Formula	Case	Functional	Remark	log₁₀ of the uptake selectivity ratio, TiN(100) over SiO₂, at 150 °C	log₁₀ of the uptake selectivity ratio, TiN(100) over SiO₂, at 250 °C	log₁₀ of the uptake selectivity ratio, TiN(100) over SiO₂, at 350 °C
pristine TiN(100) against an amorphous SiO₂ surface carrying 4.1 OH groups per nm²	initial uptake of HfCl4 after the inhibitor butylphosphonic acid (100 Pa; a layer with a one-molecule gap in each cell wherever it stays), precursor pressure of 10 Pa	transition-state theory on rev-vdW-DF2//r2SCAN+rVV10 (no better than guessing on published processes)	this method missed its lab check on sticking probabilities; first steps on ideal surfaces, not a film's selectivity; one patch of a glass that a learned potential made; the slab has a lower form; this approach missed its lab check on selectivity; uptake on SiO2 may be too high; uptake on TiN(100) is rough	-23.5	-20.0	-17.5